At the LDA level, CuPdAu7 (P312) shows a V/N of 16.0 Å³/atom.
At the r2SCAN+rVV10 level, GeSb2S2Te2 (R3m) (+1.2% shear strain between [11-20] and [0001]) shows a minimum optical phonon frequency ω_min at the Γ point (imaginary modes negative) of 25.08 cm^-1.
At the PET-OMAD-S (machine-learned potential) level, Sc3InO (Pm-3m) (remark: without LO-TO splitting) shows a top zone-centre optical mode of 495 cm^-1.
According to HSE06, Ag2CdPbS2Se2 (Fmm2) (+2.4% shear strain between [100] and [010]) has an E_strain of 0.365 meV per atom and a shear stress τ of 0.179 GPa.